DFT results

bare Ru(0001) versus methylated amorphous SiO$_{2}$ (a model of SiOCH), with 2.8 Si-CH$_{3}$ and 1.4 OH per nm², initial uptake of bis(2,4-dimethylpentadienyl)ruthenium after the inhibitor acetylacetone (enol) (100 Pa; a full layer wherever it stays), at 10 Pa precursor; transition-state theory on optB88-vdW//r2SCAN+rVV10 (no better than guessing on published processes) (remark: r2SCAN+rVV10 missed its lab check on sticking probabilities; first steps on ideal surfaces, not a film's selectivity; one patch of a glass that a learned potential made; the slab may have a lower form; this approach missed its lab check on selectivity; uptake on Ru(0001) may be too high; uptake on SiOCH may be too low); log10 of the uptake rate on Ru(0001) over that on SiOCH (150 °C): 0.9; log10 of the uptake rate on Ru(0001) over that on SiOCH (250 °C): 0.2; log10 of the uptake rate on Ru(0001) over that on SiOCH (350 °C): -0.1